Formula  Symmetry  Theory  Result  experiment
K2BaO2  I-42d  HSE06  mean atomic volume 23.1 Å^3/atom  -
Ba₂LaI₇  R-3m  r2SCAN  magnetic moment per atom 0.00 μB/atom  -
CaThF₆  P-6m2  HSE06  theoretical min. direct gap 7.66 eV  -
CoV₂O₅  C2/c  r2SCAN+U  calculated density 4.14 g/cc  -
Ho₂CoPa₄O₁₄  C2/m  r2SCAN+U  formation enthalpy -3.81 eV/atom  -
Fe₃CrO₆  P-1  r2SCAN+U  μ0M 0.23 T; magnetic energy difference ΔE = E_other − EFM (lowest-energy other order) -198 meV per magnetic atom  -
Ca5Ir3O12  P-62m  r2SCAN+rVV10  mean atomic volume 12.1 Å^3/atom  -
TlBiO₂  Pmma  r2SCAN+rVV10  mean atomic volume 20.0 Å^3/atom  -
LiCd4As3  Imm2  r2SCAN  theoretical electronic band gap 0.00 eV  -
Rb2HfZr3O9  R3m  r2SCAN  formation enthalpy -3.30 eV/atom  -
Na₃Si₅B₃O₁₆  P2₁  r2SCAN  formation enthalpy -2.77 eV/atom  -
MnHfS₂  P6₃/mmc  r2SCAN  formation enthalpy -1.35 eV/atom  -
LaSb₂O₅N  Cm  HSE06  magnetic moment per atom 0.00 μB/atom  -
LuHfN2Cl  P3m1  r2SCAN+rVV10  calculated density 8.51 g/cc; ΔE vs. competing phases 44 meV atom⁻¹; cohesive energy of the solid 6.57 eV/atom  -
MnCuP  Pnma  PBE  maximum local magnetic moment 2.97 Bohr magnetons; μ0M 0.00 T; spin polarization ratio at the Fermi energy (absolute value) 0.0 %; magnetic energy difference ΔE = E_other − EFM (lowest-energy other order) -181 meV per magnetic atom  -
Li₂SrP₄O₁₂  C2  HSE06  formation enthalpy -2.47 eV/atom  -
Fe₃Se₄Br  Pmn2₁  r2SCAN+rVV10  theoretical electronic band gap 0.79 eV  -
LaFeH₇  R3m  r2SCAN  formation enthalpy -0.33 eV/atom  -
LaSmSb  I4/mmm  r2SCAN  mean atomic volume 30.7 Å^3/atom  -
Ac₂NiFeO₆  C2/m  r2SCAN+U  calculated density 8.97 g/cc; ΔE vs. competing phases 5 meV atom⁻¹; density of states at the Fermi level 0.11 per eV per atom  -
KOs₂In₉  P6/mmm  r2SCAN  calculated density 8.14 g/cc; cohesive energy of the solid 3.29 eV/atom; density of states at the Fermi level 0.39 per eV per atom  -
NbVMoO8  Cm  r2SCAN  formation enthalpy -2.43 eV/atom  -
KNa5O3  P21/m  PBE  mean atomic volume 16.5 Å^3/atom  -
WMoF₆  P31c  r2SCAN  theoretical electronic band gap 2.01 eV  -
La₂GaPS₆  Pc  r2SCAN  mean atomic volume 23.6 Å^3/atom  -
Au₄Al  P-42₁c  r2SCAN  calculated density 15.49 g/cc; ΔE vs. competing phases 60 meV atom⁻¹; cohesive energy of the solid 3.61 eV/atom; density of states at the Fermi level 0.34 per eV per atom  Au4Al (cubic, P4132): density = 16.2 g/cm³
Ba₃P₁₄  P-1  r2SCAN+rVV10  magnetic moment per atom 0.00 μB/atom  -
Rb₂HfTeO₆  Fm-3m  r2SCAN  formation enthalpy -2.19 eV/atom  -
RbPbY₄Te₄  R-3m  r2SCAN  formation enthalpy -1.45 eV/atom  -
Fe15MoO24  P-3m1  r2SCAN+U  calculated density 5.01 g/cc; ΔE vs. competing phases 56 meV atom⁻¹  -
Pa2InGe2  P4/mbm  r2SCAN  maximum local magnetic moment 0.68 Bohr magnetons; spin polarization ratio at the Fermi energy (absolute value) 28 %  -
thallium indium disulfide-II  R-3m  r2SCAN+rVV10  energy released on O₂ uptake 4.06 eV per molecule; relative mass taken up as O₂ in the first step 33.4 %  -